Computed values

formula & symmetry & theory & remark & maximum zone-center phonon frequency (no LO-TO splitting) [cm⁻¹] \\
\hline
Ga4AlAs5 & R3m & PET-OMat-S (machine-learned potential) & without LO-TO splitting & 357 \\
rhombohedral Zr2CSe & R-3m & PET-MAD-S 1.6 (machine-learned potential) & without LO-TO splitting & 546 \\
rhombohedral ordered In0.2Ga0.8As & R3m & DFT-PBE & without LO-TO splitting & 259 \\
Co2Ni3 & Immm & MEAM (force field) & without LO-TO splitting & 328 \\
tetragonal MnFePdNi & P4mm & DFT-PBEsol & without LO-TO splitting & 266 \\
monoclinic Pb6S5Se & P2/m & MACE-MPA-0 (machine-learned potential) & without LO-TO splitting & 260 \\
Hf2Zr3N5 & C2/m & MACE-MPA-0 (machine-learned potential) & without LO-TO splitting & 481 \\
orthorhombic HfZr2CN2 & Imm2 & PET-OMAD-S (machine-learned potential) & without LO-TO splitting & 605 \\